Simulation summary

According to GGA-PBEsol, BaSr8As6 [R-3] has a single-crystal elastic constant C13 of 29.06 GPa, a single-crystal elastic constant C33 of 30.95 GPa, a single-crystal elastic constant C44 of 28.48 GPa and a Hill-averaged Poisson ratio of 0.288.
According to r²SCAN, a neutral Fe vacancy (site 4 of 4) in Fe13Co3 [P4/mmm] (32-atom cell, Co-rich) has a defect formation enthalpy ΔHf of 2.34 eV.
According to rMS-RPBEl, a slab model of the (110) surface of MgRu2Al3 (about 9 Å thick, orientation given in the ordered crystal's axes, with gallium in place of the outermost aluminum) has a density of states N(E) averaged over approximately EF ± 0.2 eV of 0.427 states/eV per atom.
According to MACE-MPA-0 (machine-learned potential), TaNb3Rh12 [Im-3m] has a polycrystalline shear modulus in the Voigt-Reuss-Hill approximation of 140.8 GPa, a Hill Young's modulus EH of 360.0 GPa, a highest Γ-point phonon frequency of the simulation cell of 222.6 1/cm, an enthalpy of mixing ΔH_mix from the Pm-3m end members TaRh3 and NbRh3 of -1.948 meV atom⁻¹, a Hill-averaged Poisson ratio of 0.279 and a polycrystalline longitudinal elastic wave velocity vl of 6.242 km s⁻¹.
At the r2SCAN+D3(BJ) level, the (100) Ti3TaW4 surface [Cmm2] (7.9 Å thin film) (remark: doubtful: it includes the strain energy of another functional's geometry) shows a surface energy γ of 3.39 J/m^2.
At the GGA-PBEsol level, CoAuIn [P3m1] shows a density of states N(E) averaged over approximately EF ± 0.2 eV of 0.775 states/eV per atom, a spin polarization near the Fermi level of -38.28 % and a largest single-site spin moment (m_max) of 1.077 μ_B.
At the MS-PBEl level, a neutral Cd self-interstitial (Cd_i) in CdSn2S3 [Imm2] (30-atom supercell) shows a theoretical largest Eg near the Fermi energy of 0.341 eV and a theoretical gap between the highest occupied and lowest unoccupied levels of 0.341 eV.
According to r²SCAN, the (100) surface of Nb2Pd [I4/mcm] (6.3 Å film) has a density of states N(E) averaged over approximately EF ± 0.2 eV of 1.138 states/eV per atom.